DFT results

| compound | space group | method | result |
|---|---|---|---|
| RhNb3S6 | P6322 | r2SCAN | mean Bader basin volume (Rh) 14.2 Å³; mean Bader basin volume (Nb) 13.1 Å³; mean Bader basin volume (S) 20.2 Å³ |
| AgZnAl2 | P2/m | r2SCAN | mean Bader basin volume (Ag) 21.0 Å³; mean Bader basin volume (Zn) 17.1 Å³; mean Bader basin volume (Al) 12.9 Å³ |